Crystal  Space group  System  Theory  Remark  Result
substitutional molybdenum on an titanium site in a-Ti35Al15N50  -  mean of the per-site values  RPBE on r2SCAN geometries  not checked against measurements; a learned potential made the glass; the electronic state varies in some hops; some hops differ from the host atom's; sites were chosen for an easy hop of the host's atom  difference in vacancy-mediated diffusion activation energy from Ti self-diffusion, taken as barrier difference less vacancy binding energy 0.28 eV
SiH2F2_ads → SiH2F_ads + F_ads on silicon-terminated NbSi2(10-12)  -  -  harmonic transition-state theory on optB88-vdW//rev-vdW-DF2  the same calculation in rev-vdW-DF2 missed its lab check on barriers  log10 of the forward rate constant in s⁻¹ at 200 °C 6.4; log10 of the forward rate constant in s⁻¹ at 300 °C 7.5; log10 of the forward rate constant in s⁻¹ at 400 °C 8.3; log10 of the reverse rate coefficient in s⁻¹ per surface site at 300 °C, for unit coverages of the reacting species 7.0; common logarithm of the reaction probability per molecule striking the surface from the gas at 300 °C -3.4
vacancy-compensated Al-doped Pca2₁ HfO2, Al on 6.25% of cation sites and vacancies on 1.56% of O sites  -  ε = 0% (biaxial), (111) film, Hf30Al2O63 SQS supercell, uniform P reversal, spacer and polar layers trading places  HSE06 on r2SCAN+rVV10 geometries  not checked against measurements; may be too low, as this method's own top may lie elsewhere; another path to the same state is lower  barrier height for polarization switching 33.6 meV per formula unit
GeCl2(NCO) + Cl⁻ channel of DEA to gaseous GeCl3(NCO)  -  -  PBE0-D3(BJ)//ωB97X-D3(BJ)  not checked against measurements  thermochemical threshold E_th(0 K) 0.26 eV
Si2Ti  Fddd, No. 70  point defect Al_Si, a shortest, b intermediate, c longest  RPBE  not checked against measurements  relative formation energy of Al (most stable site = 0) under extreme Ti-rich conditions, at which a native defect forms at no energy cost 0.00 eV; relative formation energy of Al (most stable site = 0) under extreme Si-rich conditions, at which a native defect forms at no energy cost 1.72 eV; defect formation energy relative to the lowest-energy Al site, with chemical potentials halfway between their extremes 0.00 eV
NH* → H* + N* on Al/Ir-terminated IrAl(110)  -  -  optB88-vdW//rev-vdW-DF2  not checked against measurements  energy of reaction with all species adsorbed separately 0.41 eV
thermal ALD of RuAl on Al-terminated RuAl(100) from Ru(EtCp)2, then AlCl3, then H2  -  doses: 10 Pa for 2 s then 100 Pa for 10 s then 100 Pa for 10 s, with 5 s purges  a mean-field microkinetic model on RPBE//rev-vdW-DF2 (worse than guessing on published processes)  this model missed its lab check; depends on steps whose barriers are unknown; the model has no sink for the precursor's carbon, so any that stays limits growth; no growth of RuAl; that may be false, as this functional puts deposition too far uphill; not yet steady  net Al growth per cycle at 400 °C -0.045 atoms/nm²; net Ru growth per cycle at 400 °C 0.00 atoms/nm²
reaction CNH* → CN* + H* on Al/Ni-terminated NiAl(110) precovered with 6.4 CN per nm²  -  lateral cell area: 0.94 nm²  rev-vdW-DF2  not checked against measurements; the layer rearranges into a higher form than its reference, and a lower one may exist  energy of reaction with all species adsorbed separately 0.32 eV